Simulation summary

| formula | system | method | remark | result |
|---|---|---|---|---|
| α-cristobalite SiO2(101) with 4.9 single silanols per nm² | band of the bend of OH bonded to Si (mixed with the skeletal bend at CH bonded to two C and Hf; Si-O stretch of OH bonded to Si; the lower in wavenumber of 2 such; one mode per cell) at the reacting site after the step O-H* + Hf(MeCp)2Me(OMe) → O-Hf(MeCp)2(OMe)* + CH4, 1.6 nm² cell | r²SCAN+rVV10 | such values missed their lab check in r2SCAN+rVV10; the product may have lower forms | harmonic vibrational wavenumber ν̃ 874 1/cm |
| otherwise H-passivated Si(001)-(2×1) surface | band of the Ge-H stretch of GeH bonded to Ge and Si (one mode per cell) at the reacting site after the step GeH3* → GeH* + H2(g) (at the two atoms of one dimer (Ge-GeH3 and Ge-H)), 2.4 nm² per periodic cell | r²SCAN+rVV10 | the product may have lower forms | harmonic vibrational wavenumber ν̃ 1806 1/cm; anharmonic wavenumber estimated from a Morse potential 1722 1/cm; harmonic wavenumber ν̃ of the deuterated analogue (D instead of H) 1286 1/cm |